formula	system	functional	remark	infrared intensity per cell of a single line as high as the gain peak [km/mol]
hydroxylated α-cristobalite SiO2(101) (single silanols, 4.9 OH/nm²)	gain peak (mostly the B-O stretch of O bonded to B and Si) in the infrared difference spectrum (after less before, reacting groups only, field normal to the surface, 20 cm-1 line width) of the step B-O-H* + HfCl4 → B-O-HfCl3* + HCl (earlier: BCl3 binds at O-H and loses Cl as HCl, then H2O replaces the grafted group's Cl with OH, releasing HCl (twice)), cell covering 1.6 square nanometres	r2SCAN+rVV10	not checked against measurements; the product may have lower forms	360
H/Si(110) (H-capped everywhere but the reacting site)	gain peak (mostly the Ge-H stretch of GeH bonded to Ge and two Si) in the infrared difference spectrum (after less before, reacting groups only, field normal to the surface, 20 cm-1 line width) of the step PH3(g) → PH2* + H* (at two bonded surface atoms (bare Ge and bare Ge)), cell covering 1.3 square nanometres	r2SCAN+rVV10	not checked against measurements; the product may have lower forms	11